DFT results

DFT-PBEsol gives CoFe₃B₄ (Cm) (remark: doubtful: the cell and its end members may not have kept one structure) an E_mix (ref. FeB and CoB, both Cmcm) of 14.97 meV per atom.